Relaxed structures from a DFT study of interstitial Ti at the 90° Shockley partial in Ge (Fd-3m)

They can include metastable forms and reference structures, such as a clean host or a free molecule. Learned potentials proposed many of the starting structures, and made any amorphous part.

The defect in the dipole's cell (Ge576Ti, charge +1), relaxed in r2SCAN:
577
Lattice="19.6782 -19.7375 0.0104 21.9969 19.7375 -0.0297 0 0 16.0607" pbc="T T T"
Ge 20.502 -16.862 0.016
Ge 22.784 -16.018 0.016
Ge 15.69 -13.623 0.006
Ge 22.692 -13.557 0.011
Ge 18.02 -12.776 0.009
Ge 24.973 -12.686 0.01
Ge 10.998 -10.316 0.014
Ge 18.003 -10.302 0.01
Ge 24.955 -10.239 0.009
Ge 20.33 -9.471 0.009
Ge 20.371 -7.005 0.013
Ge 27.297 -6.966 0.004
Ge 15.731 -6.177 0.006
Ge 22.697 -6.173 0.011
Ge 29.61 -6.159 0.022
Ge 8.619 -6.148 0.01
Ge 36.403 -3.885 0.042
Ge 8.539 -3.671 0
Ge 15.837 -3.705 0.008
Ge 22.809 -3.712 0.016
Ge 3.846 -2.878 0.021
Ge 18.21 -2.894 0.01
Ge 25.136 -2.876 0.014
Ge 18.516 -0.439 0.017
Ge 25.361 -0.418 0.021
Ge 1.156 0.411 0.038
Ge 20.848 0.405 0.003
Ge 27.693 0.412 0.003
Ge 35.423 2.713 0.012
Ge 7.669 2.919 -0.002
Ge 21.136 2.859 0.01
Ge 28.102 2.854 0.003
Ge 14.351 3.013 0.022
Ge 30.512 3.623 0.045
Ge 23.475 3.7 0.011
Ge 16.654 3.753 0.01
Ge 30.593 6.112 0.02
Ge 16.718 6.189 0.011
Ge 23.598 6.162 0.006
Ge 32.954 6.907 0.008
Ge 19.025 6.987 0.004
Ge 25.934 6.983 0.008
Ge 19.056 9.433 0.005
Ge 12.159 9.464 -0.013
Ge 25.978 9.45 0
Ge 14.463 10.248 0.021
Ge 21.356 10.269 -0.003
Ge 28.31 10.268 0.007
Ge 14.447 12.68 0.048
Ge 21.331 12.726 -0.007
Ge 28.294 12.744 -0.006
Ge 16.758 13.435 0.006
Ge 23.633 13.558 -0.01
Ge 23.542 16.018 -0.013
Ge 18.937 16.819 -0.017
Ge 29.705 -3.701 0.053
Ge 32.014 -2.884 0.139
Ge 3.514 -0.414 0.087
Ge 7.955 0.449 0.074
Ge 13.922 0.634 0.282
Ge 32.659 -0.514 0.6
Ge 11.602 0.646 1.312
Ge 11.035 2.999 1.846
Ge 12.203 -6.096 1.945
Ge 12.241 -3.588 1.878
Ge 34.831 -0.686 1.882
Ge 8.714 7.074 1.942
Ge 17.006 -16.884 2.007
Ge 19.31 -16.032 2.011
Ge 19.217 -13.573 2.015
Ge 26.121 -13.522 2.002
Ge 14.485 -12.824 2.017
Ge 21.524 -12.742 2.014
Ge 14.494 -10.322 2.009
Ge 21.497 -10.282 2.014
Ge 28.38 -10.24 1.987
Ge 16.833 -9.483 2.021
Ge 30.694 -9.487 2.005
Ge 9.834 -9.448 2.026
Ge 23.803 -9.442 2.016
Ge 30.698 -7.067 2.013
Ge 16.874 -7.001 2.025
Ge 23.84 -6.988 2.017
Ge 9.849 -6.936 2.011
Ge 19.219 -6.185 2.023
Ge 26.152 -6.165 2.01
Ge 5.048 -3.686 2.034
Ge 19.329 -3.716 2.031
Ge 26.252 -3.711 2.016
Ge 35.278 -3.07 2.041
Ge 21.676 -2.887 2.023
Ge 28.565 -2.902 2.045
Ge 7.37 -2.828 2.045
Ge 14.684 -2.828 1.994
Ge 21.909 -0.426 2.035
Ge 28.801 -0.44 1.987
Ge 17.488 0.409 2.049
Ge 24.245 0.42 2.02
Ge 39.368 0.395 1.971
Ge 4.263 2.887 2.016
Ge 17.709 2.866 2.022
Ge 24.611 2.869 2.022
Ge 34.118 3.488 2.016
Ge 20.028 3.69 2.021
Ge 26.991 3.683 2.034
Ge 6.507 3.772 1.983
Ge 13.264 3.894 2.002
Ge 34.141 6.018 1.996
Ge 20.142 6.147 2.014
Ge 27.096 6.155 2.018
Ge 13.293 6.301 2.014
Ge 29.458 6.943 2.047
Ge 15.605 7.024 2.017
Ge 22.457 6.987 2.012
Ge 22.502 9.45 2.008
Ge 29.496 9.44 2.016
Ge 15.615 9.451 2.025
Ge 17.918 10.242 2.019
Ge 24.82 10.281 2.006
Ge 17.895 12.677 2.026
Ge 24.805 12.748 2.002
Ge 20.17 13.542 2.001
Ge 27.124 13.584 2.002
Ge 20.081 15.997 1.997
Ge 22.356 16.84 1.993
Ge 22.025 19.301 1.991
Ge 32.987 -6.274 2.087
Ge 32.991 -3.85 2.139
Ge 15.175 -0.394 2.092
Ge 4.683 0.436 2.092
Ge 31.653 2.743 2.082
Ge 7.095 -0.355 2.2
Ge 31.134 0.314 2.331
Ge 11.742 -0.362 3.613
Ge 11.14 -2.773 3.913
Ge 35.865 0.334 3.883
Ge 9.883 3.857 3.867
Ge 9.868 6.282 3.927
Ge 20.493 -16.858 4.023
Ge 22.777 -16.015 4.028
Ge 15.72 -13.598 4.019
Ge 22.681 -13.562 4.024
Ge 18.04 -12.761 4.023
Ge 24.971 -12.729 4.019
Ge 11.004 -10.317 4.026
Ge 18.019 -10.294 4.023
Ge 24.938 -10.282 4.02
Ge 20.341 -9.468 4.023
Ge 27.232 -9.461 4.003
Ge 13.333 -9.445 4.009
Ge 20.381 -7.004 4.025
Ge 27.243 -7.032 4.017
Ge 13.355 -6.939 3.987
Ge 29.554 -6.297 4.016
Ge 22.702 -6.171 4.024
Ge 8.691 -6.061 4.031
Ge 15.716 -6.145 4.031
Ge 29.59 -3.89 4.03
Ge 15.793 -3.663 4.042
Ge 22.814 -3.712 4.025
Ge 8.683 -3.539 4.024
Ge 3.818 -2.883 4.029
Ge 18.186 -2.878 4.041
Ge 25.136 -2.882 4.02
Ge 38.243 -0.455 3.957
Ge 3.48 -0.42 4.034
Ge 25.355 -0.423 4.011
Ge 1.148 0.418 4.009
Ge 27.678 0.379 3.977
Ge 28.142 2.817 4.044
Ge 35.485 2.793 3.985
Ge 14.283 2.903 3.988
Ge 21.142 2.86 4.03
Ge 7.617 3.019 4.018
Ge 16.596 3.697 4.023
Ge 23.482 3.703 4.027
Ge 37.798 3.671 3.985
Ge 16.693 6.15 4.022
Ge 23.606 6.169 4.02
Ge 32.986 6.909 4.01
Ge 19.006 6.959 4.021
Ge 25.943 6.998 4.018
Ge 12.157 7.072 4.019
Ge 19.047 9.408 4.02
Ge 12.155 9.492 4.025
Ge 25.997 9.473 4.011
Ge 14.471 10.239 4.038
Ge 21.343 10.261 4.014
Ge 28.334 10.308 4.012
Ge 21.321 12.72 4.009
Ge 28.343 12.801 4.004
Ge 16.746 13.483 4.037
Ge 23.621 13.552 4.006
Ge 23.524 16.011 4
Ge 18.931 16.826 4.005
Ge 36.375 -3.821 4.063
Ge 18.476 -0.422 4.11
Ge 14.034 0.438 4.072
Ge 20.835 0.406 4.072
Ge 30.583 3.578 4.122
Ge 30.626 6.082 4.069
Ge 14.461 12.661 4.062
Ge 31.829 -3.007 4.158
Ge 8.058 0.632 4.301
Ge 31.257 -0.651 4.651
Ge 10.364 0.64 5.346
Ge 28.954 -0.629 5.78
Ge 10.916 2.984 5.876
Ge 17.013 -16.878 6.031
Ge 19.314 -16.036 6.037
Ge 19.217 -13.575 6.035
Ge 26.116 -13.507 6.043
Ge 14.547 -12.755 6.026
Ge 21.522 -12.747 6.035
Ge 14.526 -10.276 6.015
Ge 21.492 -10.287 6.035
Ge 28.385 -10.253 6.007
Ge 9.838 -9.453 6.035
Ge 16.86 -9.458 6.029
Ge 23.796 -9.458 6.028
Ge 30.686 -9.457 6.041
Ge 16.896 -6.988 6.028
Ge 23.826 -7.007 6.033
Ge 30.689 -7.035 6.048
Ge 9.85 -6.946 6.034
Ge 19.239 -6.177 6.032
Ge 26.132 -6.197 6.026
Ge 12.198 -6.102 6.012
Ge 26.204 -3.758 6.032
Ge 5.031 -3.702 6.025
Ge 19.352 -3.714 6.035
Ge 12.229 -3.598 5.989
Ge 28.509 -3.01 6.016
Ge 21.701 -2.882 6.036
Ge 35.196 -2.943 6.023
Ge 7.334 -2.822 6.02
Ge 34.947 -0.467 5.966
Ge 24.324 0.418 6.041
Ge 39.387 0.4 5.96
Ge 4.259 2.9 6.028
Ge 17.687 2.861 6.037
Ge 24.62 2.873 6.031
Ge 34.305 3.648 6.022
Ge 13.225 3.743 6.006
Ge 20.016 3.681 6.031
Ge 26.988 3.691 6.025
Ge 6.511 3.794 6.045
Ge 20.136 6.139 6.027
Ge 34.226 6.126 6.01
Ge 13.26 6.19 6.014
Ge 27.098 6.162 6.023
Ge 15.572 6.976 6.029
Ge 22.452 6.982 6.023
Ge 29.449 6.976 6.035
Ge 8.727 7.05 5.962
Ge 15.6 9.413 6.039
Ge 22.5 9.444 6.018
Ge 29.492 9.461 6.02
Ge 17.906 10.219 6.026
Ge 24.817 10.275 6.015
Ge 17.894 12.658 6.023
Ge 24.8 12.739 6.009
Ge 20.168 13.54 6.015
Ge 27.115 13.573 6.006
Ge 20.089 15.999 6.01
Ge 22.366 16.845 6.01
Ge 22.067 19.313 5.997
Ge 32.995 -6.275 6.075
Ge 32.971 -3.855 6.122
Ge 14.639 -2.827 6.075
Ge 6.813 -0.384 6.126
Ge 21.989 -0.429 6.052
Ge 4.511 0.432 6.064
Ge 17.305 0.417 6.117
Ge 31.978 2.791 6.097
Ge 14.884 -0.357 6.216
Ge 32.655 0.377 6.333
Ge 10.231 -0.392 7.623
Ge 10.863 -2.806 7.919
Ge 27.97 0.353 7.894
Ge 9.882 3.844 7.917
Ge 20.498 -16.86 8.049
Ge 22.781 -16.019 8.049
Ge 15.727 -13.582 8.041
Ge 22.689 -13.558 8.044
Ge 18.046 -12.748 8.046
Ge 24.97 -12.69 8.043
Ge 11.009 -10.307 8.045
Ge 18.021 -10.279 8.043
Ge 24.949 -10.246 8.04
Ge 13.346 -9.466 8.025
Ge 20.344 -9.456 8.044
Ge 27.251 -9.425 8.016
Ge 13.383 -6.976 8.004
Ge 20.384 -6.992 8.047
Ge 27.281 -6.983 8.034
Ge 15.738 -6.17 8.038
Ge 22.71 -6.164 8.044
Ge 8.621 -6.147 8.038
Ge 36.358 -3.817 7.997
Ge 8.54 -3.669 8.03
Ge 15.842 -3.7 8.041
Ge 22.826 -3.701 8.049
Ge 18.216 -2.89 8.044
Ge 25.16 -2.871 8.042
Ge 38.355 -0.452 7.989
Ge 25.538 -0.425 7.985
Ge 20.862 0.403 8.04
Ge 36.041 0.351 7.974
Ge 28.196 2.825 7.985
Ge 35.515 2.791 8.034
Ge 7.665 2.92 8.028
Ge 21.136 2.857 8.038
Ge 30.604 3.609 8.016
Ge 23.473 3.699 8.029
Ge 37.816 3.687 8.024
Ge 16.648 3.755 8.042
Ge 30.637 6.105 8.016
Ge 16.714 6.191 8.041
Ge 23.596 6.162 8.03
Ge 9.859 6.268 7.973
Ge 32.994 6.923 8.014
Ge 12.157 7.045 8.018
Ge 19.024 6.981 8.033
Ge 25.932 6.986 8.023
Ge 19.059 9.423 8.029
Ge 12.156 9.47 8.027
Ge 25.978 9.454 8.024
Ge 14.468 10.235 8.045
Ge 21.356 10.27 8.025
Ge 28.306 10.282 8.021
Ge 21.334 12.727 8.019
Ge 28.293 12.754 8.017
Ge 16.742 13.484 8.01
Ge 23.635 13.561 8.019
Ge 23.549 16.021 8.015
Ge 18.925 16.819 8.008
Ge 29.59 -6.184 8.055
Ge 29.641 -3.739 8.058
Ge 3.851 -2.875 8.05
Ge 3.521 -0.411 8.114
Ge 18.525 -0.437 8.053
Ge 1.166 0.414 8.062
Ge 7.953 0.45 8.103
Ge 14.347 3.013 8.054
Ge 14.455 12.662 8.064
Ge 31.958 -2.999 8.168
Ge 13.915 0.634 8.315
Ge 32.485 -0.631 8.581
Ge 11.598 0.646 9.344
Ge 34.763 -0.668 9.791
Ge 12.241 -3.586 9.91
Ge 11.032 2.999 9.878
Ge 26.121 -13.519 10.035
Ge 14.494 -12.814 10.047
Ge 14.499 -10.314 10.041
Ge 21.504 -10.276 10.049
Ge 28.379 -10.235 10.023
Ge 30.687 -9.473 10.047
Ge 9.835 -9.443 10.05
Ge 9.85 -6.933 10.043
Ge 26.164 -6.153 10.046
Ge 12.203 -6.093 9.976
Ge 35.251 -3.056 10.017
Ge 14.684 -2.827 10.025
Ge 21.981 -0.426 10.043
Ge 28.873 -0.438 10.031
Ge 24.358 0.406 9.998
Ge 39.413 0.399 10
Ge 4.263 2.888 10.049
Ge 24.626 2.865 10.021
Ge 34.15 3.501 10.026
Ge 20.029 3.69 10.047
Ge 27 3.669 9.99
Ge 6.507 3.773 10.016
Ge 13.262 3.894 10.034
Ge 34.154 6.027 10.018
Ge 20.142 6.146 10.042
Ge 27.103 6.148 10.016
Ge 13.292 6.3 10.046
Ge 15.604 7.024 10.049
Ge 22.457 6.987 10.038
Ge 29.453 6.971 10.015
Ge 8.713 7.077 9.977
Ge 22.503 9.449 10.036
Ge 29.492 9.459 10.02
Ge 17.918 10.24 10.03
Ge 24.821 10.28 10.031
Ge 17.897 12.674 10.013
Ge 24.806 12.747 10.03
Ge 20.173 13.537 10.025
Ge 27.124 13.583 10.031
Ge 20.086 15.989 10.011
Ge 22.359 16.838 10.016
Ge 22.053 19.302 10.022
Ge 17.03 -16.881 10.052
Ge 19.325 -16.026 10.059
Ge 19.224 -13.568 10.052
Ge 21.53 -12.735 10.051
Ge 16.838 -9.477 10.053
Ge 23.81 -9.434 10.051
Ge 16.881 -6.995 10.058
Ge 23.851 -6.98 10.053
Ge 30.691 -7.048 10.06
Ge 32.998 -6.318 10.103
Ge 19.227 -6.179 10.056
Ge 5.048 -3.686 10.065
Ge 19.342 -3.71 10.064
Ge 26.272 -3.698 10.054
Ge 21.695 -2.881 10.056
Ge 28.591 -2.887 10.078
Ge 7.37 -2.828 10.076
Ge 15.173 -0.394 10.122
Ge 4.684 0.436 10.123
Ge 17.486 0.411 10.077
Ge 31.682 2.786 10.072
Ge 17.708 2.869 10.052
Ge 15.614 9.45 10.056
Ge 33.003 -3.912 10.161
Ge 7.096 -0.355 10.231
Ge 31.175 0.377 10.332
Ge 11.74 -0.362 11.644
Ge 11.138 -2.773 11.944
Ge 35.836 0.232 11.888
Ge 9.883 3.857 11.899
Ge 15.699 -13.632 12.048
Ge 13.328 -9.447 12.038
Ge 27.257 -9.414 12.038
Ge 13.353 -6.939 12.019
Ge 36.414 -3.866 12.006
Ge 38.258 -0.459 11.958
Ge 25.398 -0.412 12.047
Ge 1.161 0.417 12.045
Ge 27.727 0.426 12.002
Ge 35.437 2.712 12.013
Ge 14.285 2.902 12.017
Ge 28.089 2.873 12.04
Ge 7.618 3.018 12.05
Ge 37.767 3.63 12.026
Ge 23.493 3.696 12.036
Ge 30.471 3.698 12.015
Ge 23.61 6.164 12.04
Ge 30.584 6.162 12.05
Ge 9.868 6.281 11.959
Ge 32.961 6.91 12.013
Ge 19.007 6.964 12.047
Ge 25.95 6.988 12.029
Ge 19.045 9.414 12.042
Ge 25.998 9.466 12.033
Ge 21.345 10.258 12.043
Ge 28.335 10.302 12.035
Ge 21.321 12.716 12.036
Ge 28.342 12.796 12.033
Ge 16.76 13.448 12.026
Ge 23.621 13.548 12.035
Ge 23.522 16.006 12.028
Ge 18.952 16.825 12.018
Ge 20.509 -16.856 12.062
Ge 22.79 -16.007 12.065
Ge 22.693 -13.55 12.057
Ge 18.025 -12.777 12.058
Ge 24.983 -12.708 12.053
Ge 10.999 -10.314 12.057
Ge 18.012 -10.305 12.055
Ge 24.96 -10.254 12.053
Ge 20.338 -9.471 12.056
Ge 20.384 -7.006 12.058
Ge 27.293 -6.968 12.054
Ge 22.709 -6.165 12.058
Ge 29.606 -6.17 12.064
Ge 8.689 -6.062 12.061
Ge 15.715 -6.147 12.062
Ge 15.793 -3.663 12.072
Ge 22.829 -3.705 12.061
Ge 29.714 -3.718 12.076
Ge 8.68 -3.539 12.056
Ge 3.816 -2.887 12.062
Ge 18.187 -2.877 12.068
Ge 25.16 -2.87 12.058
Ge 3.487 -0.423 12.069
Ge 18.492 -0.422 12.125
Ge 14.032 0.438 12.101
Ge 20.86 0.404 12.073
Ge 21.15 2.859 12.051
Ge 16.597 3.7 12.054
Ge 16.694 6.153 12.054
Ge 12.157 7.072 12.051
Ge 12.155 9.492 12.056
Ge 14.472 10.237 12.073
Ge 14.464 12.658 12.096
Ge 32.007 -2.868 12.153
Ge 32.461 -0.414 12.269
Ge 8.056 0.631 12.334
Ge 10.363 0.639 13.378
Ge 34.987 -0.835 13.933
Ge 10.918 2.982 13.906
Ge 14.492 -10.32 14.043
Ge 28.387 -10.248 14.037
Ge 12.195 -6.103 14.042
Ge 12.227 -3.599 14.019
Ge 28.706 -0.484 14.048
Ge 39.388 0.385 13.972
Ge 31.591 2.836 14.015
Ge 34.158 3.553 14.014
Ge 13.228 3.74 14.035
Ge 34.128 6.079 14.042
Ge 13.263 6.186 14.042
Ge 8.729 7.054 13.992
Ge 22.502 9.44 14.049
Ge 24.821 10.265 14.045
Ge 17.893 12.658 14.046
Ge 24.798 12.732 14.04
Ge 20.168 13.534 14.045
Ge 27.115 13.563 14.04
Ge 20.085 15.991 14.036
Ge 22.363 16.84 14.039
Ge 22.069 19.308 14.027
Ge 17.012 -16.898 14.052
Ge 19.314 -16.04 14.069
Ge 19.215 -13.58 14.065
Ge 26.12 -13.505 14.073
Ge 14.494 -12.822 14.052
Ge 21.523 -12.743 14.066
Ge 21.498 -10.282 14.065
Ge 9.83 -9.454 14.067
Ge 16.834 -9.489 14.058
Ge 30.685 -9.451 14.067
Ge 23.806 -9.442 14.059
Ge 16.881 -7.01 14.057
Ge 23.843 -6.988 14.065
Ge 30.691 -7.027 14.076
Ge 9.847 -6.947 14.065
Ge 32.989 -6.269 14.11
Ge 19.226 -6.19 14.061
Ge 26.155 -6.16 14.061
Ge 5.028 -3.709 14.058
Ge 19.343 -3.724 14.062
Ge 26.255 -3.711 14.072
Ge 35.302 -3.204 14.053
Ge 21.692 -2.887 14.063
Ge 28.583 -2.935 14.084
Ge 7.331 -2.825 14.052
Ge 14.637 -2.826 14.104
Ge 21.972 -0.431 14.069
Ge 4.511 0.431 14.1
Ge 17.314 0.416 14.135
Ge 24.298 0.423 14.057
Ge 4.267 2.9 14.061
Ge 17.695 2.861 14.065
Ge 24.602 2.877 14.06
Ge 20.025 3.683 14.056
Ge 26.961 3.706 14.058
Ge 6.517 3.796 14.077
Ge 20.139 6.144 14.056
Ge 27.084 6.172 14.053
Ge 15.573 6.979 14.063
Ge 22.46 6.976 14.05
Ge 29.436 6.98 14.07
Ge 15.599 9.418 14.076
Ge 29.484 9.462 14.055
Ge 17.907 10.219 14.052
Ge 32.986 -3.846 14.157
Ge 6.812 -0.386 14.16
Ge 14.889 -0.357 14.241
Ge 31.013 0.232 14.235
Ti 33.33 0.88 14.5
Ge 10.233 -0.393 15.654
Ge 10.862 -2.807 15.95
Ge 9.885 3.844 15.946
Ge 27.259 -9.413 16.044
Ge 13.377 -6.985 16.032
Ge 38.331 -0.452 15.989
Ge 35.965 0.254 16
Ge 37.763 3.636 16.021
Ge 9.861 6.267 16
Ge 12.16 7.041 16.042
Ge 13.335 -9.479 16.055
